Calculated properties

crystal & symmetry & case & method & remark & result \\
\hline
rhombohedral BaCu$_{2}$In & R$\bar{3}$m, rhombohedral & - & PBEsol & doubtful & intraband plasma frequency ω$_{p}$ (E ∥ c) 2.654 eV; bulk resistivity × MFP, c direction 33.86 10⁻¹⁶ Ω m² \\
tetragonal ZrNb & P4/nmm, tetragonal & - & r²SCAN & doubtful & intraband plasma frequency ω$_{p}$ (E ∥ c) 4.591 eV \\
AuRh & P-6m2 & - & r²SCAN & - & intraband plasma frequency ω$_{p}$ (E ∥ c) 5.966 eV; product of resistivity and electron mean free path, averaged over directions 6.727 10⁻¹⁶ Ω m²; in-plane ρλ product 6.665 10⁻¹⁶ Ω m²; bulk resistivity × MFP, c direction 6.856 10⁻¹⁶ Ω m² \\
tetragonal TiAu$_{2}$Cu & P4mm, tetragonal & - & r²SCAN & - & intraband plasma frequency ω$_{p}$ (E ∥ c) 4.121 eV; product of resistivity and electron mean free path, averaged over directions 14.25 10⁻¹⁶ Ω m²; in-plane ρλ product 13.90 10⁻¹⁶ Ω m²; bulk resistivity × MFP, c direction 15.00 10⁻¹⁶ Ω m² \\
tetragonal Ba$_{2}$SrNa & P4mm, tetragonal & - & PBEsol & - & intraband plasma frequency ω$_{p}$ (E ∥ c) 1.659 eV; product of resistivity and electron mean free path, averaged over directions 30.54 10⁻¹⁶ Ω m²; in-plane ρλ product 25.68 10⁻¹⁶ Ω m²; bulk resistivity × MFP, c direction 49.12 10⁻¹⁶ Ω m²; VRH Poisson's ratio 0.289; longitudinal acoustic velocity (polycrystalline average) 2.258 km/s \\
orthorhombic TiRh$_{2}$Zn & Pmmm, orthorhombic & - & PBEsol & - & intraband plasma frequency ω$_{p}$ (E ∥ c) 1.106 eV; product of resistivity and electron mean free path, averaged over directions 38.56 10⁻¹⁶ Ω m²; in-plane ρλ product 28.77 10⁻¹⁶ Ω m²; bulk resistivity × MFP, c direction 120.7 10⁻¹⁶ Ω m²; VRH Poisson's ratio 0.332; longitudinal acoustic velocity (polycrystalline average) 5.719 km/s \\
trigonal Lu$_{2}$CuAl$_{3}$ & P3m1, trigonal & constrained to the Y$_{2}$CuAl$_{3}$ lattice & PBEsol & doubtful & intraband plasma frequency ω$_{p}$ (E ∥ c) 1.636 eV \\
RhSn & P63/mmc & - & PBEsol & doubtful & intraband plasma frequency ω$_{p}$ (E ∥ c) 4.133 eV; bulk resistivity × MFP, c direction 22.79 10⁻¹⁶ Ω m² \\
rhombohedral BaRh$_{2}$Ga & R$\bar{3}$m, rhombohedral & - & r²SCAN & doubtful & intraband plasma frequency ω$_{p}$ (E ∥ c) 1.703 eV \\
tetragonal YTaGa & P4/nmm, tetragonal & - & PBEsol & doubtful & intraband plasma frequency ω$_{p}$ (E ∥ c) 1.665 eV \\
rhombohedral Sc$_{2}$TeSe & R$\bar{3}$m, rhombohedral & - & PBEsol & - & intraband plasma frequency ω$_{p}$ (E ∥ c) 1.914 eV; product of resistivity and electron mean free path, averaged over directions 20.74 10⁻¹⁶ Ω m²; in-plane ρλ product 16.16 10⁻¹⁶ Ω m²; bulk resistivity × MFP, c direction 47.75 10⁻¹⁶ Ω m²; total-energy difference E − E_P63/mmc 65.98 meV atom⁻¹; VRH Poisson's ratio 0.296 \\
Y2TeS & R-3m & - & r²SCAN & doubtful & intraband plasma frequency ω$_{p}$ (E ∥ c) 1.188 eV; bulk resistivity × MFP, c direction 142.2 10⁻¹⁶ Ω m² \\
VCu3 & I4/mmm & on the lattice of VNi3 & PBEsol & - & intraband plasma frequency ω$_{p}$ (E ∥ c) 2.682 eV; product of resistivity and electron mean free path, averaged over directions 9.948 10⁻¹⁶ Ω m²; in-plane ρλ product 8.525 10⁻¹⁶ Ω m²; bulk resistivity × MFP, c direction 14.93 10⁻¹⁶ Ω m² \\
tetragonal MoZnAl$_{2}$ & I4/mmm, tetragonal & - & BEEF-vdW & doubtful & intraband plasma frequency ω$_{p}$ (E ∥ c) 2.075 eV \\
tetragonal Sr$_{3}$CaMg$_{2}$ & P4/mmm, tetragonal & - & r²SCAN & doubtful & intraband plasma frequency ω$_{p}$ (E ∥ c) 3.279 eV \\
YZr2 & R-3m & - & r²SCAN & doubtful & intraband plasma frequency ω$_{p}$ (E ∥ c) 3.307 eV \\